crystal; space group; system; method; calculated energy of the lowest unoccupied state relative to the highest occupied state [eV]
chromium diarsenide (CrAs2); Pnn2; neutral Cu at an interstitial site, 36-atom host supercell; hybrid DFT (HSE06); 0.000